DFT results

HYO2 in #31
functional: PBE
calculated band gap: 4.83 eV

monoclinic InGaO3 in #12
functional: PBEsol+D3
remark: doubtful: it includes the strain energy of another functional's geometry
E_f: -1.83 eV/atom

alpha-MoB2(11-20), film thickness 4.5 Å
functional: LDA
mean density of states in a window of roughly ±0.2 eV centred on EF: 0.591 states/eV per atom

Na4SeSO8 in F222, neutral O vacancy (4-fold site), 28-atom cell
functional: LDA
calculated width of the largest electronic gap close to EF: 3.756 eV
calculated occupied-unoccupied gap: 3.756 eV